Calculated properties

According to DFT (PBE), orthorhombic FePTa (space group Pnma) has a net spin moment of 0.00 μ_B/atom. At the PBE+U level, rhombohedral Mn6O12W (space group R-3) shows a net spin moment of 1.26 μ_B/atom. According to LAK, rhombohedral CoFe2Mn (space group R3m) (ε_biax = -1.5% in the (0001) plane) has a net spin moment of 2.52 μ_B/atom. According to rev-vdW-DF2, monoclinic AuCrO2 (space group C2/m) has a net spin moment of 0.00 μ_B/atom. According to DFT (PBEsol), monoclinic IrMoSe2Te2 (space group P2/m) has a net spin moment of 0.13 μ_B/atom. At the vdW-DF-C09 level, orthorhombic B2MnTa (space group Amm2) ((010) biaxial strain, ε∥ = +1.5%, ε⊥ = 0) shows a net spin moment of 0.44 μ_B/atom. According to SCAN, tetragonal Ba2O6RuTa (space group P4/mmm) has a net spin moment of 0.00 μ_B/atom. At the r2SCAN+rVV10 level, Li2CoSe2 (space group P-4m2) (remark: not the ground state) shows a net spin moment of 0.60 μ_B/atom.